{"compound": "IrMnBr6", "space_group": "#162", "method": "r2SCAN+U+rVV10", "Mn 3d PDOS at E_F (states/eV/Mn atom)": 0.28, "Ir 5d PDOS at E_F (states/eV/Ir atom)": 1.56, "Br 4p PDOS at E_F (states/eV/Br atom)": 0.38}
{"compound": "VNi2S3", "space_group": "#11", "method": "r2SCAN+rVV10", "Ni 3d PDOS at E_F (states/eV/Ni atom)": 0.69, "V 3d PDOS at E_F (states/eV/V atom)": 0.41, "S 3p PDOS at E_F (states/eV/S atom)": 0.30}
{"compound": "In2NiSc", "space_group": "#63", "method": "r2SCAN", "Sc 3d PDOS at E_F (states/eV/Sc atom)": 0.73, "Ni 3d PDOS at E_F (states/eV/Ni atom)": 0.31, "In 5s PDOS at E_F (states/eV/In atom)": 0.023, "In 5p PDOS at E_F (states/eV/In atom)": 0.23}
{"compound": "Cu5S4", "space_group": "#121", "method": "r2SCAN", "Cu 3d PDOS at E_F (states/eV/Cu atom)": 0.52, "S 3p PDOS at E_F (states/eV/S atom)": 0.75}